compound & space group & functional & result \\
\hline
Zr$_{2}$NiIr & Pmn2$_{1}$ & r²SCAN & closest Zr–Ni contact distance 2.63 Å; closest Ni–Ir contact distance 2.72 Å; closest Zr–Ir contact distance 2.72 Å \\
Li$_{2}$PmSmSe$_{4}$ & P2/m & r²SCAN & closest Li–Se contact distance 2.87 Å; closest Sm–Se contact distance 2.92 Å; closest Pm–Se contact distance 2.93 Å \\
Am2TiO4 & I4/mmm & r²SCAN+U & closest Ti–O contact distance 1.95 Å; closest Am–O contact distance 2.37 Å \\
Cu$_{3}$MgFe$_{2}$O$_{8}$ & R$\bar{3}$m & r²SCAN+U & closest Fe–O contact distance 1.88 Å; closest Cu–O contact distance 1.99 Å; closest Mg–O contact distance 2.05 Å \\
Ti2IrPt & P4/mmm & r²SCAN & closest Ti–Ir contact distance 2.74 Å; closest Ti–Pt contact distance 2.74 Å \\
ScZr2FeCu2Al3 & Amm2 & r²SCAN & closest Cu–Al contact distance 2.48 Å; closest Fe–Al contact distance 2.57 Å; closest Zr–Fe contact distance 2.67 Å; closest Sc–Fe contact distance 2.69 Å \\
Ir2HfSn & P63/mmc & r²SCAN & closest Ir–Sn contact distance 2.66 Å; closest Ir–Hf contact distance 2.86 Å \\
La$_{2}$CuHfS$_{5}$ & Cmc2$_{1}$ & r²SCAN & closest Cu–S contact distance 2.26 Å; closest Hf–S contact distance 2.45 Å; closest La–S contact distance 2.87 Å \\
K$_{3}$Pb$_{2}$NbS$_{6}$ & C2/m & r²SCAN+rVV10 & closest Nb–S contact distance 2.50 Å; closest Pb–S contact distance 2.90 Å; closest K–S contact distance 3.06 Å \\
K$_{2}$HgZn$_{2}$Se$_{4}$ & C2/m & r²SCAN+rVV10 & closest Zn–Se contact distance 2.42 Å; closest Hg–Se contact distance 2.77 Å; closest K–Se contact distance 3.37 Å \\
Ba$_{2}$TiSe$_{5}$ & P2$_{1}$/c & r²SCAN+rVV10 & closest Ti–Se contact distance 2.36 Å; shortest Se–Se bond length 2.43 Å; closest Ba–Se contact distance 3.25 Å \\
Mg$_{6}$Ir$_{2}$Pd & P$\bar{3}$m1 & r²SCAN & closest Mg–Pd contact distance 2.53 Å; closest Mg–Ir contact distance 2.65 Å \\
LiZr$_{2}$Cd$_{5}$ & I4/mmm & r²SCAN & shortest Cd–Cd bond length 2.97 Å; closest Li–Cd contact distance 2.97 Å; closest Zr–Cd contact distance 3.09 Å \\
ordered Sn$_{0.25}$Ge$_{0.75}$Se & Pm & r²SCAN+rVV10 & closest Ge–Se contact distance 2.54 Å; closest Sn–Se contact distance 2.73 Å \\
RuCu$_{4}$Zn$_{5}$ & Pmmm & r²SCAN & closest Cu–Zn contact distance 2.53 Å; closest Ru–Zn contact distance 2.60 Å \\
Sc$_{4}$IrZn$_{2}$Ga & R$\bar{3}$m & r²SCAN & closest Sc–Ir contact distance 2.77 Å; closest Sc–Zn contact distance 2.80 Å; closest Sc–Ga contact distance 2.88 Å \\